DFT results

indium phosphide (InP), pair made of a phosphorus-on-indium antisite and cadmium at the indium position (PIn–CdIn), charge -1, atom: P with 3 In at 2.52 to 2.53 Å, 2.3 Å from the defect / HSE06 ΔSCF on r2SCAN geometries (remark: such values missed their lab check, which had only other elements; one k-point can split like atoms by about 0.3 eV) / EB(P 2p) − EB(P 2p, perfect crystal): -0.85 eV